{"formula": "gas-phase reaction Hf(CH3O)(MeCp)2(CH3) + HOSiH2OSiH2OH → Hf(OSiH2OSiH2OH)(CH3O)(MeCp)2 + CH4", "case": "second reactant: a molecular model of a pair of neighbouring silanols; surface modeled: silica", "xc": "ωB97X-D3(BJ)", "H-O Mayer bond order (longer reacting bond in the second reactant)": 0.93}